When Li2BeSi (F-43m) is calculated with r2SCAN, the net magnetization is 0.0 μB/atom.